Computed values

the Σ37 (610)[001] symmetric tilt grain boundary in fcc Ir was studied in r2SCAN, where its radius of the largest interstitial hole, to the nearest nucleus equals 2.36 Å.

the Σ = 5 (670)/(9-20) asymmetrical tilt boundary about [001] in face-centred cubic Cu was studied in r2SCAN, where its radius of the largest interstitial hole, to the nearest nucleus equals 2.05 Å.